First-principles data

G0W0@ωB97X-D3(BJ)//ωB97X-D3(BJ) run on gaseous TiCl4(AsH3), name: (arsine)tetrachlorotitanium (remark: not checked against measurements) finished: binding energy of occupied level 1, counted from the highest, with levels of like energy grouped = 10.2 eV, binding energy of occupied level 2, counted from the highest, with levels of like energy grouped = 11.2 eV, binding energy of occupied level 3, counted from the highest, with levels of like energy grouped = 11.6 eV, binding energy of occupied level 4, counted from the highest, with levels of like energy grouped = 12.4 eV, binding energy of occupied level 5, counted from the highest, with levels of like energy grouped = 12.8 eV, binding energy of occupied level 6, counted from the highest, with levels of like energy grouped = 13.1 eV
G0W0@ωB97X-D3(BJ)//ωB97X-D3(BJ) run on gaseous ZnBr, name: zinc monobromide (remark: not checked against measurements) finished: binding energy of occupied level 1, counted from the highest, with levels of like energy grouped = 8.7 eV, binding energy of occupied level 2, counted from the highest, with levels of like energy grouped = 10.5 eV, binding energy of occupied level 3, counted from the highest, with levels of like energy grouped = 11.8 eV, binding energy of occupied level 4, counted from the highest, with levels of like energy grouped = 12.5 eV, binding energy of occupied level 5, counted from the highest, with levels of like energy grouped = 18.0 eV, binding energy of occupied level 6, counted from the highest, with levels of like energy grouped = 23.3 eV
G0W0@ωB97X-D3(BJ)//ωB97X-D3(BJ) run on gaseous TiF(OH), name: fluoro(hydroxo)titanium (remark: not checked against measurements) finished: binding energy of occupied level 1, counted from the highest, with levels of like energy grouped = 7.3 eV, binding energy of occupied level 2, counted from the highest, with levels of like energy grouped = 8.8 eV, binding energy of occupied level 3, counted from the highest, with levels of like energy grouped = 12.1 eV, binding energy of occupied level 4, counted from the highest, with levels of like energy grouped = 13.9 eV, binding energy of occupied level 5, counted from the highest, with levels of like energy grouped = 14.3 eV, binding energy of occupied level 6, counted from the highest, with levels of like energy grouped = 17.0 eV
G0W0@ωB97X-D3(BJ)//ωB97X-D3(BJ) run on gaseous AlCl2(OH2), name: aquadichloroaluminium (remark: not checked against measurements) finished: binding energy of occupied level 1, counted from the highest, with levels of like energy grouped = 8.0 eV, binding energy of occupied level 2, counted from the highest, with levels of like energy grouped = 11.4 eV, binding energy of occupied level 3, counted from the highest, with levels of like energy grouped = 11.8 eV, binding energy of occupied level 4, counted from the highest, with levels of like energy grouped = 11.9 eV, binding energy of occupied level 5, counted from the highest, with levels of like energy grouped = 12.1 eV, binding energy of occupied level 6, counted from the highest, with levels of like energy grouped = 12.8 eV
G0W0@ωB97X-D3(BJ)//ωB97X-D3(BJ) run on gaseous Zn(NiPr2), name: (diisopropylamido)zinc (remark: not checked against measurements) finished: binding energy of occupied level 1, counted from the highest, with levels of like energy grouped = 7.5 eV, binding energy of occupied level 2, counted from the highest, with levels of like energy grouped = 7.6 eV, binding energy of occupied level 3, counted from the highest, with levels of like energy grouped = 10.6 eV, binding energy of occupied level 4, counted from the highest, with levels of like energy grouped = 11.1 eV, binding energy of occupied level 5, counted from the highest, with levels of like energy grouped = 11.7 eV, binding energy of occupied level 6, counted from the highest, with levels of like energy grouped = 12.0 eV
G0W0@ωB97X-D3(BJ)//ωB97X-D3(BJ) run on gaseous GeMeF3, name: trifluoro(methyl)germane finished: binding energy of occupied level 1, counted from the highest, with levels of like energy grouped = 13.5 eV, binding energy of occupied level 2, counted from the highest, with levels of like energy grouped = 15.1 eV, binding energy of occupied level 3, counted from the highest, with levels of like energy grouped = 15.6 eV, binding energy of occupied level 4, counted from the highest, with levels of like energy grouped = 15.9 eV, binding energy of occupied level 5, counted from the highest, with levels of like energy grouped = 16.5 eV, binding energy of occupied level 6, counted from the highest, with levels of like energy grouped = 17.1 eV
G0W0@ωB97X-D3(BJ)//ωB97X-D3(BJ) run on gaseous RhMe(CO), name: carbonyl(methyl)rhodium (remark: not checked against measurements) finished: binding energy of occupied level 1, counted from the highest, with levels of like energy grouped = 7.7 eV, binding energy of occupied level 2, counted from the highest, with levels of like energy grouped = 8.2 eV, binding energy of occupied level 3, counted from the highest, with levels of like energy grouped = 9.0 eV, binding energy of occupied level 4, counted from the highest, with levels of like energy grouped = 9.4 eV, binding energy of occupied level 5, counted from the highest, with levels of like energy grouped = 10.9 eV, binding energy of occupied level 6, counted from the highest, with levels of like energy grouped = 14.0 eV
G0W0@ωB97X-D3(BJ)//ωB97X-D3(BJ) run on gaseous SbH2(OEt), name: ethoxodihydridoantimony finished: binding energy of occupied level 1, counted from the highest, with levels of like energy grouped = 9.9 eV